DFT results

Nb₂Pd₉Te (P4/mmm, tetragonal) by r²SCAN → plasma frequency 2.71 eV, rms Fermi velocity 3.80 ×10⁵ m/s, resistivity times mean free path 28.7 ×10⁻¹⁶ Ω m², lowest plasma frequency 2.10 eV, highest plasma frequency 2.97 eV, resistivity times mean free path along best axis 22.9 ×10⁻¹⁶ Ω m²
As₅SbSc₆ (C2/m, monoclinic) by r²SCAN → plasma frequency 2.63 eV, rms Fermi velocity 6.94 ×10⁵ m/s, resistivity times mean free path 50.4 ×10⁻¹⁶ Ω m², lowest plasma frequency 2.59 eV, highest plasma frequency 2.66 eV, resistivity times mean free path along best axis 49.1 ×10⁻¹⁶ Ω m²
tetragonal C₂Y by r²SCAN → plasma frequency 6.83 eV, rms Fermi velocity 10.0 ×10⁵ m/s, resistivity times mean free path 10.9 ×10⁻¹⁶ Ω m², lowest plasma frequency 6.43 eV, highest plasma frequency 7.58 eV, resistivity times mean free path along best axis 8.81 ×10⁻¹⁶ Ω m²
As₂La₄SeSi (P2/m, monoclinic) by r2SCAN+rVV10 → plasma frequency 1.57 eV, rms Fermi velocity 4.69 ×10⁵ m/s, resistivity times mean free path 98.4 ×10⁻¹⁶ Ω m², lowest plasma frequency 1.33 eV, highest plasma frequency 1.74 eV, resistivity times mean free path along best axis 76.9 ×10⁻¹⁶ Ω m²
La3Ni4Ge2 (C2/m) by r²SCAN → plasma frequency 2.59 eV, rms Fermi velocity 2.65 ×10⁵ m/s, resistivity times mean free path 22.1 ×10⁻¹⁶ Ω m², lowest plasma frequency 1.55 eV, highest plasma frequency 3.26 eV, resistivity times mean free path along best axis 14.7 ×10⁻¹⁶ Ω m²
AsNbSe₅ (P2₁/m, monoclinic) by r2SCAN+rVV10 → plasma frequency 1.76 eV, rms Fermi velocity 3.07 ×10⁵ m/s, resistivity times mean free path 52.2 ×10⁻¹⁶ Ω m², lowest plasma frequency 0.80 eV, highest plasma frequency 2.71 eV, resistivity times mean free path along best axis 23.1 ×10⁻¹⁶ Ω m²
CuGa₄Y₂Zn₃ (P4̄m2, tetragonal) by r²SCAN → plasma frequency 5.23 eV, rms Fermi velocity 7.86 ×10⁵ m/s, resistivity times mean free path 14.8 ×10⁻¹⁶ Ω m², lowest plasma frequency 4.91 eV, highest plasma frequency 5.39 eV, resistivity times mean free path along best axis 13.9 ×10⁻¹⁶ Ω m²
Zr5Al3N (P63/mcm) by r²SCAN → plasma frequency 2.77 eV, rms Fermi velocity 2.88 ×10⁵ m/s, resistivity times mean free path 20.4 ×10⁻¹⁶ Ω m², lowest plasma frequency 1.84 eV, highest plasma frequency 4.03 eV, resistivity times mean free path along best axis 10.0 ×10⁻¹⁶ Ω m²
LaY3Pd4 (Pm) by r²SCAN → plasma frequency 3.23 eV, rms Fermi velocity 3.72 ×10⁵ m/s, resistivity times mean free path 18.3 ×10⁻¹⁶ Ω m², lowest plasma frequency 2.63 eV, highest plasma frequency 3.71 eV, resistivity times mean free path along best axis 13.9 ×10⁻¹⁶ Ω m²
GeLaSb (Cmcm, orthorhombic) by r2SCAN+rVV10 → plasma frequency 4.35 eV, rms Fermi velocity 8.25 ×10⁵ m/s, resistivity times mean free path 24.2 ×10⁻¹⁶ Ω m², lowest plasma frequency 1.49 eV, highest plasma frequency 5.74 eV, resistivity times mean free path along best axis 15.3 ×10⁻¹⁶ Ω m²
La2IrGa3 (Cm) by r²SCAN → plasma frequency 3.16 eV, rms Fermi velocity 3.82 ×10⁵ m/s, resistivity times mean free path 21.1 ×10⁻¹⁶ Ω m², lowest plasma frequency 2.37 eV, highest plasma frequency 4.16 eV, resistivity times mean free path along best axis 13.3 ×10⁻¹⁶ Ω m²
HfMg₅ (P4/mmm, tetragonal) by r²SCAN → plasma frequency 4.99 eV, rms Fermi velocity 7.22 ×10⁵ m/s, resistivity times mean free path 15.0 ×10⁻¹⁶ Ω m², lowest plasma frequency 3.87 eV, highest plasma frequency 5.47 eV, resistivity times mean free path along best axis 12.8 ×10⁻¹⁶ Ω m²
Ti4MoC5 (R-3m) by r²SCAN → plasma frequency 3.73 eV, rms Fermi velocity 5.14 ×10⁵ m/s, resistivity times mean free path 19.4 ×10⁻¹⁶ Ω m², lowest plasma frequency 3.46 eV, highest plasma frequency 3.86 eV, resistivity times mean free path along best axis 17.7 ×10⁻¹⁶ Ω m²
CoMoP (Pnma, orthorhombic) by r²SCAN → plasma frequency 2.26 eV, rms Fermi velocity 2.57 ×10⁵ m/s, resistivity times mean free path 26.2 ×10⁻¹⁶ Ω m², lowest plasma frequency 1.54 eV, highest plasma frequency 2.71 eV, resistivity times mean free path along best axis 17.7 ×10⁻¹⁶ Ω m²
CrFe3 (Immm) by r²SCAN → plasma frequency 4.24 eV, rms Fermi velocity 3.36 ×10⁵ m/s, resistivity times mean free path 10.0 ×10⁻¹⁶ Ω m², lowest plasma frequency 3.72 eV, highest plasma frequency 4.63 eV, resistivity times mean free path along best axis 8.25 ×10⁻¹⁶ Ω m²
GaNb₅Sb₂ (I4/mcm, tetragonal) by r²SCAN → plasma frequency 3.19 eV, rms Fermi velocity 3.97 ×10⁵ m/s, resistivity times mean free path 20.5 ×10⁻¹⁶ Ω m², lowest plasma frequency 2.95 eV, highest plasma frequency 3.62 eV, resistivity times mean free path along best axis 16.7 ×10⁻¹⁶ Ω m²